Formula & Space group & Case & Functional & Remark & Result \\
\hline
fluorinated m-HfO$_{2}$(001) with 7.6 bridging F/nm² & - & C atom (bonded to H, 2 C and Ru; one of 7 alike) of intact adsorbed Ru(EtCp)2, coverage 0.95 per nm² & HSE06 ΔSCF on r²SCAN+rVV10 geometries & its lab check passed, but had no case like this; one of several forms of this termination; the surface is metastable, as it has a lower form & core-level C 1s binding energy (from the vacuum level of the adsorbate-free surface, calibrated to one measured line) 290.03 eV \\
reaction Ru(EtCp)(dmpd)* → Ru(EtCp)* + dmpd* on Ru(10-15) precovered with 5.9 CO per nm² & - & 1.69 nm² cell, dmpd: 2,4-dimethylpentadienyl & harmonic transition-state theory on optB88-vdW//rev-vdW-DF2 & the same calculation in rev-vdW-DF2 missed its lab check on clean surfaces' barriers; the barrier may be too high, as the path starts above the reactants' lowest state; any barrier to entering the layer is left out; only an estimate, as no saddle converged; may be too fast, as any rise to the separated fragments isn't counted & log10 of the reaction probability per collision from the gas (300 °C, if the layer doesn't block it) 0.0 \\
GaAlAs2 (P-4m2) with Mg on 6.25% of the Al sites (6.8×10²⁰ cm⁻³) & - & ordered alloy, periodic array of neutral dopants, at the undoped r2SCAN lattice & r²SCAN & the same calculation in HSE06 missed its lab check & change from spin-orbit coupling in the optical effective mass (undoped host with as many holes in rigid bands) 23 % \\
the reaction Al(Me-amd)Cl2* → Al(Me-amd)Cl* + Cl* on Al/Cu-terminated η2-CuAl(001) (axes b < c < a) & - & Me-amd: N,N'-dimethylacetamidinate & harmonic transition-state theory on RPBE//rev-vdW-DF2 & - & log10 of the forward rate constant in s⁻¹ (200 °C) 7.5; log10 of the forward rate constant in s⁻¹ (300 °C) 8.3; log10 of the forward rate constant in s⁻¹ (400 °C) 8.9; log10 of the backward rate constant in s⁻¹ (300 °C, per site at unit coverages) 5.8; log10 of the reaction probability per collision from the gas (300 °C) -7.1 \\
β-SiC & - & boron replacing carbon (B$_{C}$), net spin 1 μB at charge 0 and 0 μB at charge -1 & r²SCAN & such energies were too low in their lab check & vertical emission energy if radiative (electron capture at charge 0) 0.99 eV; vertical photoionization energy (hole release from charge 0) 0.73 eV \\
Rh(cod)Cp adsorbed on Rh(211) precovered with 7.9 NH per nm² & - & 1.78 nm² cell, cod: 1,5-cyclooctadiene & rev-vdW-DF2 & this method missed its lab check on clean surfaces & formation energy (against Rh(cod)Cp(g)) -1.02 eV \\
amorphous Ga-Zn-O with Ga:Zn = 1:1 & - & O atom (neighbours Ga at 1.83 Å (which has 4 O), Zn at 1.91 Å (4 O), Zn at 1.94 Å (3 O); 3.03 Å from the defect) at an O vacancy (charge 0; the missing O was bonded to 1 Ga and 2 Zn; nearest metals Ga at 1.5 Å, Zn at 1.6 Å, Zn at 1.8 Å, Zn at 2.9 Å and Zn at 3.8 Å) & r²SCAN with a full core hole & such values missed their lab check; a learned potential made the glass & shift of the onset of the O K-edge absorption (relative to the same atom without the defect) -0.23 eV; shift of the centroid of the O K-edge absorption (relative to the same atom without the defect) -0.08 eV \\
an extra W atom in amorphous Si3N4 & - & charge +3, Fermi level at mid-gap, mean over cells' lowest sites & PBEsol on r²SCAN geometries & not checked against measurements; a learned potential made the glass; the guest binds to a flaw of the glass in some cells; the glass settled further in some cells & solution energy (against bulk W) 4.72 eV; solution energy (against a free W atom) -4.42 eV \\
substitutional F at the O site in low-density amorphous InGaZnO$_{4}$ (ρ = 5.53 g/cm³) & - & at an O site originally bonded to Zn at 2.07 Å, In at 2.09 Å, In at 2.15 Å, Zn at 2.17 Å & r²SCAN & a learned potential made the glass; not checked against measurements; one site in one model & Fermi level, counted upwards from the conduction band minimum, at which the ion takes two electrons and parts into a neutral O vacancy and a distant ion (charge +1) 0.35 eV \\
iridium interstitial in amorphous Nb$_{2}$O$_{5}$ & - & charge +1, mean over cells & r²SCAN & a learned potential made the glass & Bader charge of Ir (at the start of migration) 0.77 e; net spin moment (at the start of migration) 0.0 μB; distance from Ir to its nearest atom (at the start of migration) 2.01 Å; strain energy of the glass (at the start of migration) 2.53 eV \\
the transition state of the gas-phase abstraction Cu(hfac)(cod) + OH → Cu(cyclo[CH2CH2CHCHCH2CHCHCH])(hfac) + H2O & - & doublet path; cod: 1,5-cyclooctadiene, hfac: hexafluoroacetylacetonate & ωB97X-D3(BJ) & - & magnitude of the imaginary frequency 1547 cm-1; Cu-O distance (additional bond between the two reactants) 1.92 Å; Cu-O Mayer bond order (additional bond between the two reactants) 0.66; total Hirshfeld charge on the first reactant's atoms 0.22 e; net spin population on the first reactant's atoms 0.88 \\
α-cristobalite SiO2(101) with 4.9 single silanols per nm² & - & band of the O-H stretch of OH bonded to Si (one mode per cell) at the reacting site after the step O-HfI3* + H2S → O-HfI2(SH)* + HI (earlier: HfI4 binds at O-H and loses I as HI), 1.6 nm² cell & PBEsol & not checked against measurements; the product may have lower forms & infrared intensity (per cell, field normal to the surface) 1.1 km/mol \\
bare (001) facet of the β polymorph of Mo$_{2}$N & - & ordered monolayer of the thiol C12H26S (R-SH → RS* + ½ H2, R = dodecyl) & r²SCAN+rVV10 on rev-vdW-DF2 geometries & this kind of calculation missed its lab check; r2SCAN+rVV10's magnetism here may be an artefact & packing density with the lowest energy per molecule (out of 3.69 and 5.54) 3.69 molecules/nm² \\
Aurivillius-phase SrBi2Ta2O9 & Cmc21 & interstitial Mn & r²SCAN & a lower state may be missing & unpaired electrons (charge +1) 4; local moment on the Mn atom (charge +6, in its PAW sphere) 1.22 μB; local moment on the Mn atom (charge +5, in its PAW sphere) 1.90 μB; local moment on the Mn atom (charge +4, in its PAW sphere) 2.67 μB; local moment on the Mn atom (charge +3, in its PAW sphere) 3.40 μB; local moment on the Mn atom (charge +2, in its PAW sphere) 3.07 μB \\
gallium nitride GaN & P6$_{3}$mc, #186 & ordered alloy with magnesium at a site fraction x = 1/8 on the gallium sublattice, wurtzite structure, neutral Ga7MgN8 cell of symmetry P3m1, in tension along [0001], other stresses relaxed & r²SCAN & run without spin, though a magnetic state lies lower at the highest stress & transverse strain (perpendicular to the load and to [2-1-10], at 13.6% tensile strain) -1.7 %; transverse strain (perpendicular to the load and to [2-1-10], at 15% tensile strain) -1.7 % \\
wurtzite AlN & P6$_{3}$mc, #186 & complex formed by lithium replacing aluminum and scandium replacing aluminum (Li$_{Al}$–Sc$_{Al}$), charge -1, spin 1/2, about Cs symmetry, nucleus: Al with 4 N at 1.85 to 1.91 Å, 1.85 Å from the atom with the most spin, mean of 2 alike & r²SCAN on HSE06 geometries & - & quadrupole coupling eQVzz/h of ²⁷Al 5.11 MHz; net spin on the atom (in its Voronoi cell) -0.003 electrons \\
rhombohedral BaTiO$_{3}$ & - & silver replacing titanium (Ag$_{Ti}$) & r²SCAN with HSE06 band edges & - & highest stable charge 1 e; lowest stable charge -3 e \\
cubic diamond (C) & - & complex formed by a substitutional magnesium dopant and a substitutional tin dopant (Mg$_{C}$–Sn$_{C}$), charge +2, spin 1, about C3v symmetry, nucleus: C with 4 C at 1.53 to 1.55 Å, 2.37 Å from the atom with the most spin, mean of 3 alike & r²SCAN on HSE06 geometries & probably depends on the cell's size & net spin on the atom (in its Voronoi cell) 0.022 electrons \\
zinc-blende Si$_{0.5}$Ge$_{0.5}$ & - & complex formed by phosphorus replacing germanium and an oxygen interstitial (P$_{Ge}$–O$_{i}$), an ordered alloy, charge 0, spin 1/2, about Cs symmetry, nucleus: Si with 4 Ge at 2.40 to 2.41 Å, 5.98 Å from the atom with the most spin, mean of 2 alike & DD-PBE0 on HSE06 geometries & this charge is never the stable one; probably depends on the cell's size; sensitive to the k-mesh & net spin on the atom (in its Voronoi cell) 0.018 electrons \\
the intermediate in the aqueous cleavage of the Si-H bond of SiH(GeH3)2-H (a cluster model of SiGe) by NH2O⁻ & - & 3 further explicit waters, etchant at 1 mol/L, associative path; at this point: adduct & B3LYP-D4/C-PCM & - & Si-H distance (bond to the leaving group) 1.498 Å; Si-O distance (new bond) 1.879 Å; angle between the new bond and the bond to the leaving group 90 degrees \\
freestanding ($\bar{1}$11)-oriented monoclinic Hf$_{0.5}$Zr$_{0.5}$O$_{2}$ (P21/c) thin film with a thickness of 6 cation layers & - & Hf and Zr in alternate planes, bare, doped with 2 Sm for Hf and 1 O vacancy per 44 Å² cell, dopants in the second cation layer & r²SCAN+rVV10 & not checked against measurements; includes a move of the O vacancy to the surface & mean change on doping in the bond vectors of cation layer 1 (counted from the face near the dopants) 0.80 Å; mean change on doping in the bond vectors of cation layer 2 (counted from the face near the dopants) 0.54 Å; mean change on doping in the bond vectors of cation layer 3 (counted from the face near the dopants) 0.24 Å; mean change on doping in the bond vectors of cation layer 4 (counted from the face near the dopants) 0.11 Å; mean change on doping in the bond vectors of cation layer 5 (counted from the face near the dopants) 0.06 Å; mean change on doping in the bond vectors of cation layer 6 (counted from the face near the dopants) 0.04 Å \\
diamond cubic Si & Fd-3m & Bi on Si's site next to a vacancy of Si, charge 0, spin 1/2, about Cs symmetry, nucleus: Si with 3 Si at 2.34 to 2.35 Å and 1 Bi at 2.71 Å, 4.57 Å from the atom with the most spin & HSE06 & the ground state is unsure; may be spin-contaminated; rough, as it's sensitive to the k-mesh; the isotropic part lacks core polarization & isotropic ²⁹Si hyperfine coupling a 37.2 MHz; axial ²⁹Si hyperfine coupling b (A∥ = a + 2b) 9.86 MHz \\
added bromine atom in amorphous Ta$_{2}$N & - & in one cell, at the highest saddle of the easiest endless path, with nearby atoms Ta 2.47, Ta 2.51, Ta 2.52, Ta 2.56, Ta 2.58, Ta 2.76 Å away, without zero-point energy & RPBE on rescaled r²SCAN geometries & not checked against measurements; for H in metallic glasses such barriers are mostly above the measured ones; a learned potential made the glass & activation energy of permeation (per atom, from Br2 gas) 4.47 eV \\
amorphous In-Zn-O with In:Zn = 1:2 & - & Zn atom (neighbours O at 1.89, 2.01, 2.02 and 2.03 Å; nearest metal Zn at 2.72 Å; 2.65 Å from the defect) at an O vacancy (charge +2; the missing O was bonded to 1 In and 3 Zn; nearest metals Zn at 1.9 Å, Zn at 2.3 Å, In at 2.3 Å, Zn at 2.6 Å and Zn at 2.9 Å) & r²SCAN ΔSCF & not checked against measurements; a learned potential made the glass; without the cell's charged background, about 0.2 eV higher per unit of positive charge & core-level Zn 2p binding-energy shift (relative to its element's mean in the defect-free film) 0.13 eV \\
beta-Si3N4 & P63/m & C on N's site next to Mg on Si's site, charge 0, spin 1/2, on the N site with 3 Si at a mean 1.73 Å, about C1 symmetry, nucleus: N with 3 Si at 1.73 to 1.74 Å, 2.75 Å from the atom with the most spin & r²SCAN on HSE06 geometries & - & quadrupole coupling eQVzz/h of ¹⁴N -2.05 MHz; net spin on the atom (in its Voronoi cell) 0.056 electrons \\
t-PbZr$_{0.5}$Ti$_{0.5}$O$_{3}$(001) (space group P4mm) between Ir-terminated IrAl(001) electrodes in short circuit & - & 16 cation planes thick, ending in (Zr,Ti)O2 below and PbO above, ordered alloy, CsCl-type IrAl strained to fit the film, abrupt single-domain model, polarized toward the top interface & HSE06 band edges on the r²SCAN+rVV10 line-up & this method missed its lab check; the electrode is strained by up to 5.7%; sensitive to the k-mesh & electron barrier (interface that the polarization points away from) 1.57 eV; electron barrier (interface that the polarization points toward) 1.49 eV; hole barrier (interface that the polarization points away from) 1.96 eV; hole barrier (interface that the polarization points toward) 2.04 eV \\
B at the [001] Σ13 (510) symmetric tilt grain boundary in bcc W & - & one solute atom per 0.77 nm² & r²SCAN & not checked against measurements & free-surface segregation energy from an interstitial site in bulk W (negative if bound) (solute at its most stable site on either fracture surface) -4.09 eV \\
amorphous As2Se3 & - & reaction Se-Se + HCl → Se-Cl + H-Se of one molecule with one Se-Se bond, at one 2.35 Å bond picked for a low transition state and for a low product, with the attacked Se bonded to 1 Se and 1 As, and the leaving Se to 1 Se and 1 As at an angle of 92° to the bond & PBE0-D3(BJ) on r²SCAN+rVV10 geometries & a learned potential made the glass; the highest of 2 saddles & theoretical gap of the cell at Γ (at the transition state) 2.53 eV \\
amorphous In-Ga-O with In:Ga = 2:1 & - & O atom (bonded to 4 In; 3.01 Å from the defect) at interstitial H (charge -1; as a hydroxyl; nearest metals Ga at 2.4 Å, In at 2.5 Å, In at 2.7 Å, In at 2.7 Å and In at 2.8 Å) & LAK on r²SCAN geometries & such values missed their lab check; a learned potential made the glass; metals trap two of the electrons, and in HSE06 such forms are almost never as stable as charge +1 & quadrupole coupling C_Q of ¹⁷O -1.84 MHz \\
tetragonal SrTiO$_{3}$ & I4/mcm, #140 & iridium replacing titanium (Ir$_{Ti}$), net spin 3 μB at charge +2 and 2 μB at charge +1 & r²SCAN + one-dimensional multiphonon theory with HSE06 coupling & the carrier changes its orbital on the way; depends on the cell's size; may include a distortion of the host itself; from an extrapolated curve; other routes probably dominate; such values missed their lab check badly, and real capture can be far faster & direct multiphonon capture cross-section at 300 K (electron capture at charge +2) 9e-17 cm² \\
reaction Co(tmeda)Cl2* → Co(CH3N(CH2)CH2CH2N(CH3)CH3)Cl2* + H* on Co/Si-terminated CoSi(100) precovered with 3.8 I per nm² & - & 1.56 nm² cell, tmeda: tetramethylethylenediamine & harmonic transition-state theory on r²SCAN+rVV10//rev-vdW-DF2 & the same calculation in rev-vdW-DF2 missed its lab check on clean surfaces' barriers; the energy of spin polarization is rev-vdW-DF2's; the search may have missed a lower arrangement of the layer; the slab's lower magnetic state isn't used; may be too fast, as any rise to the separated fragments isn't counted; may be off by tenths of an eV, from the treatment of spin & log10 of the forward rate constant in s⁻¹ (200 °C) -1.3; log10 of the forward rate constant in s⁻¹ (300 °C) 1.0; log10 of the forward rate constant in s⁻¹ (400 °C) 2.6 \\
gas-phase ligand exchange Co(acac)2 + AlH(CH3)2 → CoH(acac) + Al(acac)(CH3)2 & - & acac: acetylacetonate & PBE0-D3(BJ)//ωB97X-D3(BJ) & not checked against measurements & transition-state enthalpy at 298 K (relative to the separated reactants, quartet path, step 1 of 2) -80.7 kJ/mol \\